Calculated properties

Compound; Symmetry; Theory; Result
HfMgGd2O6; Ibca, orthorhombic; DFT-r2SCAN; lowest zone-center optical phonon frequency 76 cm⁻¹
TcBiO5; P-1, triclinic; r²SCAN+rVV10; "lowest zone-center optical phonon frequency 31 cm⁻¹; maximum phonon frequency ω_max at Γ (with NAC) 976 cm⁻¹"
Cu6DyNaO8; Pm-3, cubic; r²SCAN+U; lowest zone-center optical phonon frequency 143 cm⁻¹